amorphous Ga-Zn oxide (Ga:Zn = 1:2), O atom (bonded to 4 Zn at 1.94 to 2.10 Å), defect-free, quenched sample 3
functional: LAK on r2SCAN geometries
remark: such values missed their lab check; a learned potential made the glass
quadrupole coupling C_Q of ¹⁷O: -1.93 MHz

V_O near the orthorhombic HfO2(100)/amorphous Al2O3 interface, 2.1 Å deep on the o-HfO2 side of interface 2, site bound to 3 Hf
functional: TASK
remark: one site in one model; the same calculation in HSE06 missed its lab check
effective correlation energy U (charge +1): 0.51 eV
effective correlation energy U (charge 0): 1.39 eV
effective correlation energy U (charge -1): -0.20 eV

CH2CHCH2-precovered (5.2 nm⁻²), Si-terminated NiSi2(111) with adsorbed Ni(CH2CHCH2)2, surface cell area 1.15 nm²
functional: r2SCAN+rVV10//rev-vdW-DF2
remark: the same calculation in rev-vdW-DF2 missed its lab check on clean surfaces; the surface itself rearranges; it may split as it lands; the layer has a lower arrangement that the search missed; the search may have missed a lower arrangement of the layer; it binds differently on the clean surface
change in adsorption energy from the clean surface (positive if weaker): 2.55 eV

Ti–I bond cleavage in TiI* on Al-terminated Al3Ti(110) precovered to 10.7 C per nm², surface cell area 1.4 nm²
functional: optB88-vdW//rev-vdW-DF2
remark: the same calculation in rev-vdW-DF2 missed its lab check on clean surfaces' barriers; the surface itself rearranges; the layer has a lower arrangement that the search missed; may include a further rebuilding of the surface
activation barrier from the adsorbed reactant: 0.23 eV